Computed values

We ran PBEsol+U on ZnIn4P4S (No. 160) and found that its hole eff. mass (directional harmonic avg.) is 0.158 m_0.
We ran GGA-PBEsol on Rb5AgAs2 (R-3m) and found that its lowest zone-center optical phonon frequency (negative if imaginary) is 36.19 cm-1.
When ScPdP(010) (No. 62) (7.6 Å slab) is calculated with HISS (remark: doubtful: it includes the strain energy of another functional's geometry), the γ_surf is 1.8 J/m².
We ran GGA-PBEsol on ScAgSe2(100) (No. 19) (7.9 Å slab) and found that its computed energy band gap is 1.5 eV.
We ran r2SCAN+rVV10 on Si substituting for Al (next to 6 Al, 2 Nb and 4 Ti) in Ti4NbAl5 (Cm) (1 in 15) (remark: doubtful: it includes the strain energy of another functional's geometry) and found that its ΔE_sub is 0.0 eV.
We ran r²SCAN on a neutral missing Ca atom (v_Ca) in Sr2CaCu2 (No. 127) (30-atom simulation cell) and found that its mean radial displacement of the defect's first coordination shell (positive outward) is 0.199 Å and its largest host-atom relaxation distance is 0.212 Å.
When MgGa2SnN4 (No. 25) is calculated with DD-RSH-CAM, the computed energy band gap is 1.8 eV.
When Au at the Ru position (Au_Ru) (site 4 of 4) in Ru4Rh (No. 164) (dopant: Au, 12.5%) is calculated with r²SCAN, the a is 2.719 Å, the c lattice constant is 21.79 Å, the mean dopant-site bond length (CN = 12) is 2.806 Å and the relative change in mean atomic volume is 3.058 %.